1. LiMgFeO3 in Imm2: r2SCAN ΔH$_f$ -2.30 eV per atom
2. Pb$_2$BeSnTe$_4$ in P2/m: PBEsol ΔH$_f$ -0.15 eV per atom
3. Ca$_2$Ni$_6$SnC in R$\bar{3}$m: MACE-MPA-0 (machine-learned potential) ΔH$_f$ -0.22 eV per atom
4. FeAlGe in I4mm: HSE06 (remark: doubtful: it includes the strain energy of another functional's geometry) ΔH$_f$ 0.09 eV per atom
5. Ti$_8$Ru$_3$Cu$_5$ in P4mm: HSE06 ΔH$_f$ -0.18 eV per atom
6. ordered Sn$_{0.4}$Ge$_{0.6}$S$_{0.4}$Se$_{0.6}$ in R3m: PET-OMat-S (machine-learned potential) ΔH$_f$ -0.29 eV per atom
7. ordered Mg$_{0.75}$Hg$_{0.25}$Te$_{0.25}$Se$_{0.75}$ in Ima2: r2SCAN ΔH$_f$ -1.06 eV per atom
8. ZnGeO$_3$ in R32: SevenNet-l3i5 (machine-learned potential) ΔH$_f$ -1.50 eV per atom
9. Cu$_2$HgSiS$_2$Te$_2$ in Fmm2: PET-OMAD-S (machine-learned potential) ΔH$_f$ -0.21 eV per atom
10. YPd2Sn2 in P4/nmm: r2SCAN ΔH$_f$ -0.75 eV per atom
11. ordered HfCoSi$_{0.5}$Ge$_{1.5}$ in Amm2: PET-OMat-S (machine-learned potential) ΔH$_f$ -0.39 eV per atom
12. Sc$_4$ZrLi$_5$ in P4/mmm: BEEF-vdW ΔH$_f$ 0.23 eV per atom